Crystal & Symmetry & Functional & max. longitudinal piezoelectric e coefficient [C m⁻²] & Maximum longitudinal piezoelectric strain coefficient d [pC/N] & max. g33 over all orientations [mV m/N] & Maximum shear piezoelectric coefficient over all crystal orientations [pC/N] & dh [pC/N] & Maximum thickness-extensional electromechanical coupling coefficient k_t² [%] \\
\hline
NaAlSiS4 & I-4 & PBEsol & 0.42 & 17.8 & 211.4 & 72.7 & 0.0 & 5.2 \\